Computed values

Crystal, Case, Theory, Remark, Result
an isolated pair of neutral Al and Os atoms, "lowest electronic state found, classical scattering by the repulsive part of the potential, Al striking Os at rest, by laboratory energy", scalar-relativistic r²SCAN, not checked against measurements, Sn at 114 eV 95.2 eV Å²; Sn at 343 eV 176 eV Å²; Sn at 1142 eV 305 eV Å²; Sn at 3426 eV 464 eV Å²
an isolated pair of neutral Mo and Pb atoms, "lowest electronic state found, classical scattering by the repulsive part of the potential, Pb striking Mo at rest, by laboratory energy", scalar-relativistic r²SCAN, not checked against measurements, Sn at 316 eV 791 eV Å²; Sn at 948 eV 1510 eV Å²; Sn at 3159 eV 2870 eV Å²; Sn at 9478 eV 4800 eV Å²
free pair of neutral silicon and yttrium atoms, "lowest electronic state found, classical scattering by the repulsive part of the potential, Si striking Y at rest, by laboratory energy", scalar-relativistic r²SCAN, not checked against measurements, Sn at 132 eV 189 eV Å²; Sn at 395 eV 327 eV Å²; Sn at 1316 eV 516 eV Å²; Sn at 3948 eV 728 eV Å²
an isolated pair of neutral Rb and Re atoms, "lowest electronic state found, classical scattering by the repulsive part of the potential, Re striking Rb at rest, by laboratory energy", scalar-relativistic r²SCAN, not checked against measurements, Sn at 318 eV 692 eV Å²; Sn at 954 eV 1340 eV Å²; Sn at 3179 eV 2530 eV Å²; Sn at 9536 eV 4190 eV Å²
isolated neutral Pd–Pd atom pair, "lowest electronic state found, classical scattering by the repulsive part of the potential, Pd striking Pd at rest, by laboratory energy", scalar-relativistic r²SCAN, not checked against measurements, Sn at 200 eV 490 eV Å²; Sn at 600 eV 952 eV Å²; Sn at 2000 eV 1830 eV Å²; Sn at 6000 eV 3050 eV Å²
free pair of neutral manganese and gallium atoms, "lowest electronic state found, classical scattering by the repulsive part of the potential, Mn striking Ga at rest, by laboratory energy", scalar-relativistic r²SCAN, not checked against measurements, Sn at 179 eV 316 eV Å²; Sn at 536 eV 575 eV Å²; Sn at 1788 eV 983 eV Å²; Sn at 5364 eV 1530 eV Å²
free pair of neutral silver and lutetium atoms, "lowest electronic state found, classical scattering by the repulsive part of the potential, Lu striking Ag at rest, by laboratory energy", scalar-relativistic r²SCAN, not checked against measurements, Sn at 262 eV 617 eV Å²; Sn at 787 eV 1210 eV Å²; Sn at 2622 eV 2390 eV Å²; Sn at 7866 eV 4070 eV Å²
free pair of neutral sulfur and tin atoms, "lowest electronic state found, classical scattering by the repulsive part of the potential, Sn striking S at rest, by laboratory energy", scalar-relativistic r²SCAN, not checked against measurements, Sn at 470 eV 651 eV Å²; Sn at 1411 eV 1170 eV Å²; Sn at 4703 eV 2060 eV Å²; Sn at 14108 eV 2980 eV Å²
free pair of neutral sodium and germanium atoms, "lowest electronic state found, classical scattering by the repulsive part of the potential, Ge striking Na at rest, by laboratory energy", scalar-relativistic r²SCAN, not checked against measurements, Sn at 416 eV 435 eV Å²; Sn at 1248 eV 776 eV Å²; Sn at 4159 eV 1240 eV Å²; Sn at 12478 eV 1690 eV Å²
an isolated pair of neutral He and Pt atoms, "lowest electronic state found, classical scattering by the repulsive part of the potential, Pt striking He at rest, by laboratory energy", scalar-relativistic r²SCAN, not checked against measurements, Sn at 4974 eV 326 eV Å²; Sn at 14922 eV 534 eV Å²; Sn at 49739 eV 786 eV Å²; Sn at 149218 eV 948 eV Å²
free pair of neutral nitrogen and aluminum atoms, "lowest electronic state found, classical scattering by the repulsive part of the potential, Al striking N at rest, by laboratory energy", scalar-relativistic r²SCAN, not checked against measurements, Sn at 293 eV 243 eV Å²; Sn at 878 eV 364 eV Å²; Sn at 2926 eV 515 eV Å²; Sn at 8779 eV 575 eV Å²
an isolated pair of neutral Sr and Rh atoms, "lowest electronic state found, classical scattering by the repulsive part of the potential, Sr striking Rh at rest, by laboratory energy", scalar-relativistic r²SCAN, not checked against measurements, Sn at 185 eV 416 eV Å²; Sn at 555 eV 829 eV Å²; Sn at 1851 eV 1580 eV Å²; Sn at 5554 eV 2480 eV Å²
an isolated pair of neutral Al and Pd atoms, "lowest electronic state found, classical scattering by the repulsive part of the potential, Pd striking Al at rest, by laboratory energy", scalar-relativistic r²SCAN, not checked against measurements, Sn at 494 eV 572 eV Å²; Sn at 1483 eV 1060 eV Å²; Sn at 4944 eV 1760 eV Å²; Sn at 14833 eV 2530 eV Å²
free pair of neutral chromium and strontium atoms, "lowest electronic state found, classical scattering by the repulsive part of the potential, Sr striking Cr at rest, by laboratory energy", scalar-relativistic r²SCAN, not checked against measurements, Sn at 269 eV 491 eV Å²; Sn at 806 eV 913 eV Å²; Sn at 2685 eV 1640 eV Å²; Sn at 8055 eV 2450 eV Å²
free pair of neutral magnesium and phosphorus atoms, "lowest electronic state found, classical scattering by the repulsive part of the potential, P striking Mg at rest, by laboratory energy", scalar-relativistic r²SCAN, not checked against measurements, Sn at 227 eV 292 eV Å²; Sn at 682 eV 470 eV Å²; Sn at 2274 eV 714 eV Å²; Sn at 6823 eV 842 eV Å²
free pair of neutral hafnium and tantalum atoms, "lowest electronic state found, classical scattering by the repulsive part of the potential, Ta striking Hf at rest, by laboratory energy", scalar-relativistic r²SCAN, not checked against measurements, Sn at 201 eV 502 eV Å²; Sn at 604 eV 1020 eV Å²; Sn at 2014 eV 2090 eV Å²; Sn at 6041 eV 3740 eV Å²